Computed values

According to HSE06, orthorhombic Al₂Te₂Se [C222₁] has a calculated E_g^dir of 2.48 eV and a bandgap calculated with spin–orbit coupling (SOC) of 2.31 eV.